{"compound": "SiCH2Br2", "space_group": "Cc", "method": "HSE06", "calculated band gap Eg [eV]": 5.27}
{"compound": "SrCuGe", "space_group": "P63/mmc", "method": "r2SCAN", "calculated band gap Eg [eV]": 0.00}